Within MACE-MPA-0 (machine-learned potential), InAlGa2S6 (Cm) (remark: without LO-TO splitting) is found to have a maximum zone-center phonon frequency (no LO-TO splitting) of 354 cm⁻¹. Within PBE, macedonite (lead titanate) (+2% (110) biaxial strain) (remark: doubtful: it relaxed to a cell whose proportions differ from the given one's by over 8%) is found to have an electron effective mass of 1.02 mₑ. Within PBEsol, Sr₂ZrSnO₆ (P4/mmm) (remark: doubtful: it includes the strain energy of another functional's geometry) is found to have a formation energy of -2.82 eV atom⁻¹. Within r2SCAN, SiSI₂ (C2/m) (constrained to the SiSeI₂ lattice) is found to have a near-Fermi-level density of states (DOS, window half-width ≈ 0.2 eV) of 0.420 states/eV per atom. Within PET-MAD-S 1.6 (machine-learned potential), InGaAl2Se6 (R3) is found to have a mean atomic volume of 22.0 Å³/atom. Within PBEsol, SrVSb₂ (I4/mmm) (+0.5% (110) biaxial strain) is found to have a lattice parameter a of 4.190 Å, a unit cell dimension c of 23.81 Å, a ρ of 6.071 g/cm3, an average nearest-neighbor distance ⟨d_NN⟩ of 2.921 Å, a shortest Sb–neighbor distance in the first coordination shell of 2.717 Å and a distance from antimony to the furthest atom in its first coordination sphere of 2.976 Å. Within CHGNet 0.3.0 (machine-learned potential), In2GaAlP4 (Cm) (-1% biaxial strain in the (001) plane) is found to have a mean atomic volume of 23.0 Å³/atom. InAl7N8 (P4/mmm) was studied in PBEsol, where its hole eff. mass (directional harmonic avg.) equals 0.434 mₑ. Ge₇C (P3m1) was studied in MACE-MPA-0 (machine-learned potential), where its Voigt–Reuss–Hill shear modulus equals 35.75 GPa, its polycrystalline Young's modulus (Hill) equals 90.78 GPa, its second-order elastic constant C11 equals 111.4 GPa, its second-order elastic constant C12 equals 45.92 GPa, its second-order elastic constant C13 equals 34.67 GPa and its second-order elastic constant C33 equals 138.7 GPa. Within HSE06@PBE, zinc silicon nitride (R3̄m) (-2% (0001) biaxial strain) is found to have a theoretical band gap E_g of 3.74 eV. Within r2SCAN, MnZn₇Ge₄O₁₆ (P1̄) is found to have a maximum local spin moment of 4.550 μ_B. Within SevenNet-0+D3(BJ) (machine-learned potential), Hg₃PO₄I (P2₁3) is found to have a mean atomic volume of 17.5 Å³/atom. Within mBJ, Sr₂ZrTiO₆ (I4/m) is found to have a theoretical E_g (direct) of 3.615 eV. Within PET-OMat-S+D3(BJ) (machine-learned potential), CdZnS₂ (P4̄m2) is found to have a mean atomic volume of 22.2 Å³/atom. CoPtNi (I4mm) was studied in PBE, where its net magnetic moment μ equals 0.94 Bohr magnetons per atom. Ru₂Cu₃ (R3̄m) was studied in PBEsol, where its near-Fermi-level density of states (DOS, window half-width ≈ 0.2 eV) equals 0.763 states/eV per atom.